Simulation summary

According to r²SCAN+rVV10, the reaction Hf(NEtMe)4 → C12H31HfN4* + H* (by C-H scission; Hf(NEtMe)4 = tetrakis(ethylmethylamido)hafnium) at a full inhibitor layer of butylphosphonic acid (bound by BuPO3H2 → PC4H10O3* + ½ H2; 5.4 per nm²), less one molecule per cell, on bare W(110) slab (surface cell area 1.48 nm²) (remark: an unconfirmed saddle; the reference layer relaxed to a lower form) has a dTS(C–H), reacting atoms of 1.74 Å, a dTS(H–W), reacting atoms of 2.21 Å and a dTS(C–W), reacting atoms of 2.61 Å. According to r²SCAN+rVV10, the reaction Ru(EtCp)2 → C14H17Ru* + H* (by C-H scission; Ru(EtCp)2 = bis(ethylcyclopentadienyl)ruthenium) at a full inhibitor layer of benzotriazole (bound by benzotriazole → C6H4N3* + ½ H2; 4.7 per nm²), less one molecule per cell, on bare Cu(111) (1.48 nm² cell) (remark: the inhibitors move aside, over an unknown barrier) has a dTS(C–H), reacting atoms of 1.74 Å, a dTS(H–Cu), reacting atoms of 1.58 Å and a dTS(C–Cu), reacting atoms of 2.29 Å.